Interstitial vanadium (V, which isn't a vacancy) in diamond-cubic Ge [Fd-3m] (at the measured lattice, charge +2, spin 3/2, about Td symmetry, nucleus: Ge with 4 Ge at 2.44 Å, 5.02 Å from the atom with the most spin, mean of 4 alike) was studied in HSE06 (remark: the isotropic part lacks core polarization), where its a_iso(⁷³Ge) equals -3.73 MHz and its b(⁷³Ge) (hyperfine tensor with A∥ = a + 2b) equals -0.24 MHz.
Within HSE06, the F_O–H_i pair in alpha-quartz GeO2 [No. 152] (charge +1, spin 1/2, about C1 symmetry, nucleus: Ge with 3 O at 1.76 to 1.94 Å, part of the defect and with the most spin) (remark: this charge is never the stable one; the isotropic part lacks core polarization) is found to have an a_iso(⁷³Ge) of -864 MHz and a b(⁷³Ge) (hyperfine tensor with A∥ = a + 2b) of -16.9 MHz.